First-principles data

| Compound | Space group | Case | Theory | Remark | Result |
|---|---|---|---|---|---|
| (010) orthorhombic CrIr5 surface | Cmmm, no. 65 | 11.4 Å film | hybrid DFT (HSE06) | - | calculated energy gap 0.00 eV |
| orthorhombic Zr3Pt2NiGe3 | Imm2, no. 44 | - | hybrid DFT (HSE06) | - | atomic volume 18.5 Å³/atom |
| triclinic AgZn3InS5 | P1, no. 1 | Sb_{S} (site 2 of 10), 1 in 20 | r²SCAN+D3(BJ)-ATM | doubtful: it includes the strain energy of another functional's geometry | substitution energy 2.98 eV |
| CdCN2 | R-3m | - | GW (G0W0 from r²SCAN) | - | calculated largest gap near EF 3.893 eV; calculated ε(lowest unoccupied) − ε(highest occupied) 3.893 eV |
| tetragonal MnFeAl4 | P4/mmm, no. 123 | Ni_{Mn}, 1 in 4 | DFT (r2SCAN) | - | DOS within ~0.4 eV of EF 0.307 states/eV per atom; spin polarisation near the Fermi level -33.10 %; M_tot per cell 5.941 μ_B; largest local magnetic moment (spin contribution) 2.537 μ_B |
| GaBNP | P3m1 | (11-20) surface, 9.5 Å film | r²SCAN+D4 | - | valence band maximum below the vacuum level 5.20 eV |
| (11-20) rhombohedral zinc cyanamide surface | R-3m, no. 166 | 9.7 Å film | HSEsol | - | CBM depth below vacuum 3.17 eV |
| hexagonal HfTaNi6 | P-6m2, no. 187 | Pd_{Ni} (site 1 of 2), 1 in 18 | HISS | - | DOS within ~0.4 eV of EF 0.255 states/eV per atom |
| Hf2ZrFe4Ge4 | C2/m | neutral Zr-on-Hf antisite, 33-atom cell | DFT-PBEsol | - | DOS within ~0.4 eV of EF 0.808 states/eV per atom; spin polarisation near the Fermi level -30.22 %; M_tot per cell 15.09 μ_B; largest local magnetic moment (spin contribution) 1.766 μ_B |
| rhombohedral La2Rh3Al | R-3m, no. 166 | neutral H_{i}, 24-atom cell, from the pure elements | OFR2 | doubtful: it includes the strain energy of another functional's geometry | formation energy -0.17 eV |
| ZrTa2NbN4 | P-6m2 | (11-20) surface, 7.5 Å film | DFT-PBEsol | - | electron work function 4.02 eV |
| orthorhombic Cu2MnGeS4 | Pmn21, no. 31 | neutral H_{i}, 32-atom cell, from the pure elements | hybrid DFT (HSE06) | doubtful: it includes the strain energy of another functional's geometry | formation energy 1.33 eV |